[PBEsol] NbZr₂Ta₃N₃ [Cm, no. 8], biaxial ε_∥ = +0.5%, (001) plane: average DOS within approximately ±0.2 eV of the Fermi level = 0.324 states/eV per atom, strain energy = 0.953 meV/atom, average in-plane stress (tensile positive) = 2.216 GPa
[PBE] MoSeTe, freestanding sheet (remark: doubtful): ionization potential = 4.7 eV
[PET-OMAD-S (machine-learned potential)] δ′-niobium mononitride (remark: without LO-TO splitting): top zone-centre optical mode = 658 cm-1
[PBE] Zn₂Mg₃O₅ [Immm, no. 71]: lattice constant a = 3.036 angstrom, unit-cell parameter b = 4.281 angstrom, lattice parameter c = 15.14 angstrom, density = 4.787 g/cm3, mean nearest-neighbour (NN) spacing = 2.126 angstrom
[PBE] SrPb₂F₆ [I4/mmm, no. 139]: m_h* (harmonic average over directions) = 5.243 m₀
[MS2] Al₂Ni [Fm3̄m, no. 225]: average DOS within approximately ±0.2 eV of the Fermi level = 0.421 states/eV per atom, mean carrier speed at the Fermi energy = 9.153 10⁵ m/s
[PBEsol] VZrSe4, sheet, +1.2% biaxial strain in its plane: average DOS within approximately ±0.2 eV of the Fermi level = 0.579 states/eV per atom, spin polarisation near the Fermi level = 85.22 %, maximum local spin moment = 1.149 μ_B
[MACE-MPA-0 (machine-learned potential)] Fe2Co3Ni [P3m1]: second-order elastic constant C44 = 47.32 GPa
[rev-vdW-DF2] tungsten mononitride (WN) [P6₃mc, no. 186]: elastic Debye temperature θ_D = 342.3 K
[PBE] ZnCuNaTe₂ [P4̄m2, no. 115]: calculated VBM–CBM gap = 0.5 eV
[PBEsol] Y2ScInN4 [C2/m], +2.4% uniaxial strain along [001]: ε(0) = 56
[PBEsol] AlInCu₂O₄ [C2/m, no. 12], biaxial ε_∥ = +0.5%, (001) plane: lattice constant a = 11.55 angstrom, unit-cell parameter b = 3.069 angstrom, lattice parameter c = 5.405 angstrom, density = 5.838 g/cm3, mean nearest-neighbour (NN) spacing = 1.887 angstrom, distance from indium to the closest atom in its first coordination shell = 2.149 angstrom
[GW (G0W0@PBE)] wurtzite SiGe: calculated VBM–CBM gap = 0.9 eV [lab value: Si0.5Ge0.5 (alloy, amorphous): optical gap = 1.45 eV (film, hydrogenated a-Si,Ge:H, about 50 at.% Ge, glow discharge, Tauc plot)]
[optB88-vdW] CdHgZnTe3 [P3m1] (remark: doubtful: it includes the strain energy of another functional's geometry): formation energy = -0.3 eV per atom
[PET-OMat-S (machine-learned potential)] V₆Na₃N₁₁ [P4bm, no. 100], [100] axis strained uniaxially by -1%: volume = 14 Å3/atom
[LDA] B₄P₃N [P4̄3m, no. 215]: m_h* (harmonic average over directions) = 0.272 m₀, G_VRH = 194.2 GPa, modulus of elasticity (Hill average) = 440.1 GPa, second-order elastic constant C11 = 412.7 GPa, second-order elastic constant C12 = 93.58 GPa